DFT results

We ran SevenNet-l3i5 (machine-learned potential) on ordered Mo1.5W1.5Si (space group R32, rhombohedral) (-1% (0001) biaxial strain) and found that its cell volume per atom is 15.1 Å³ per atom.
When EuAgTeF (space group P4/nmm) is calculated with mBEEF, the cell volume per atom is 22.5 Å³ per atom.